{"formula": "Sn4S3SeTe4", "sg": "P3m1", "case": "+1.8% [11-20]/[1-100] shear strain", "xc": "revPBE+D3(BJ)", "remark": "doubtful: the average over energy may be far from the value at the Fermi level itself, and can even change the other way", "density of states within about 0.4 eV of the Fermi level [states/eV per atom]": 0.392}
{"formula": "NiCo2RuSi8", "sg": "P2/m", "case": "-3.6% (100) biaxial strain, out-of-plane dimension fixed", "xc": "PBEsol", "density of states within about 0.4 eV of the Fermi level [states/eV per atom]": 0.320}
{"formula": "SnCu4SiO8", "sg": "P2/m", "case": "(001) biaxial strain, ε = -3%", "xc": "r²SCAN", "remark": "doubtful: the average over energy may be far from the value at the Fermi level itself, and can even change the other way", "density of states within about 0.4 eV of the Fermi level [states/eV per atom]": 0.505}
{"formula": "NbWS4", "sg": "P-3m1", "case": "-2.25% biaxial strain in the (0001) plane, other dimensions held", "xc": "GFN1-xTB (tight binding)", "density of states within about 0.4 eV of the Fermi level [states/eV per atom]": 0.503}
{"formula": "Al5Ta", "sg": "R-3c", "case": "uniaxial [0001] strain of +2.25%, laterally clamped", "xc": "r²SCAN", "density of states within about 0.4 eV of the Fermi level [states/eV per atom]": 0.274}
{"formula": "BaFeO3", "sg": "Pm-3m", "case": "spins alternating (111) planes", "xc": "PBEsol", "density of states within about 0.4 eV of the Fermi level [states/eV per atom]": 0.317, "largest spin moment on one atom [μB]": 2.606, "energy relative to the ferromagnetic start [meV per Fe atom]": 217.4}
{"formula": "Zr2Al3C4", "sg": "P63/mmc", "case": "+1.5% shear strain between [0001] and [11-20]", "xc": "WC", "density of states within about 0.4 eV of the Fermi level [states/eV per atom]": 0.113}
{"formula": "CSi2", "sg": "P3m1", "xc": "MS2", "density of states within about 0.4 eV of the Fermi level [states/eV per atom]": 0.137}
{"formula": "pyrochlore cadmium osmate", "case": "-2% axial strain in the [111] direction", "xc": "r²SCAN", "density of states within about 0.4 eV of the Fermi level [states/eV per atom]": 0.544, "energy relative to the unstrained cell [meV/atom]": 3.999, "uniaxial stress, positive in tension [GPa]": -5.102}
{"formula": "C14 Zn2Ti", "sg": "P6_3/mmc", "xc": "TPSS", "remark": "doubtful", "density of states within about 0.4 eV of the Fermi level [states/eV per atom]": 1.089}
{"formula": "Nb4Ta2C3N3", "sg": "P3m1", "xc": "PBEsol", "density of states within about 0.4 eV of the Fermi level [states/eV per atom]": 0.391}
{"formula": "Bi2LaLiO7", "sg": "I-4m2", "case": "+3.6% [100]/[001] shear strain", "xc": "LDA", "remark": "doubtful", "density of states within about 0.4 eV of the Fermi level [states/eV per atom]": 0.116}
{"formula": "VHfS4", "sg": "P-6m2", "case": "spin-polarized, FM", "xc": "LDA", "density of states within about 0.4 eV of the Fermi level [states/eV per atom]": 0.454, "spin polarisation near the Fermi level [%]": -13.13, "largest spin moment on one atom [μB]": 0.580}
{"formula": "HgMg5", "sg": "P2/m", "case": "in the Mg5Zn lattice", "xc": "PBE", "density of states within about 0.4 eV of the Fermi level [states/eV per atom]": 0.319}
{"formula": "VZr3Hf2N6", "sg": "C2", "case": "uniaxial [010] strain of +3%, laterally clamped", "xc": "PBE", "density of states within about 0.4 eV of the Fermi level [states/eV per atom]": 0.375}
{"formula": "PbCd2O4", "sg": "Pbam", "xc": "PBEsol", "density of states within about 0.4 eV of the Fermi level [states/eV per atom]": 0.034}